formula, space group, system, method, remark, result
EuAuGe, #187, -, r2SCAN meta-GGA, -, average Fermi velocity 1.659 10⁵ m/s; near-EF spin polarization 79.40 %; maximum spin magnetic moment on a single atom 6.449 μB
rutile MoO2, -, +3.6% shear strain between [110] and [001], SevenNet-l3i5 (machine-learned potential), -, strain energy 1.464 meV/atom; tangential stress 1.366 GPa
ordered Mg0.375Cd0.125Zn0.5S, #156, -, PET-OMAD-S (machine-learned potential), -, heat of formation -1.01 eV atom⁻¹
Rb2PbCd2Te4, #12, -, DFT (PBEsol), without LO-TO splitting, top zone-centre optical mode 161 cm^-1
ordered Pb2SnS1.5Se1.5, #12, -, DFT-LDA, doubtful: it includes the strain energy of another functional's geometry, heat of formation -0.49 eV atom⁻¹
Zr2InAs, #160, -, PET-OMAD-S (machine-learned potential), -, lowest optical phonon frequency at Γ (imaginary shown as negative) 84.64 cm^-1
In2TeN, P4/mmm, -, r2SCAN meta-GGA, -, theoretical density 6.904 g/cm^3; avg. NN distance rNN 2.805 Å; average distance between Te and its 6 nearest neighbours 2.816 Å; average distance between N and its 6 nearest neighbours 2.816 Å
Ti2GeN, #166, -, rVV10, -, "near-Fermi-level density of states (DOS, window half-width ≈ 0.2 eV) 0.695 states/eV per atom; average Fermi velocity 3.726 10⁵ m/s"
Li2CaSi, #216, -, PBE0, -, calculated lowest direct bandgap 2.103 eV
Cs2ZrBr5Cl, #8, -, PET-OMAD-S (machine-learned potential), -, K0 11 GPa
Sc2Co3Ga, R-3m, -0.5% uniaxial strain along [1-100], optB88-vdW, -, calculated VBM–CBM gap 0.00 eV
CaNiSi, #129, -, PET-OMat-S (machine-learned potential), without LO-TO splitting, top zone-centre optical mode 315 cm^-1
NaAs3, #166, -, r2SCAN+D3(BJ), doubtful: it includes the strain energy of another functional's geometry, heat of formation 0.31 eV atom⁻¹
ordered AuInTe1.5Se0.5, #1, -, DFT (PBEsol), -, longitudinal sound speed in the polycrystalline material 2.322 km/s; S-wave velocity of the polycrystalline material 1.261 km/s; Debye characteristic temperature from elastic data 136.9 K
SrYZn4, #71, -, DFT (PBEsol), without LO-TO splitting, top zone-centre optical mode 186 cm^-1
RbTcF6, #225, "+3% biaxial strain in the (110) plane, other dimensions held", WC, -, strain energy 4.330 meV/atom; average in-plane stress (tensile positive) 0.771 GPa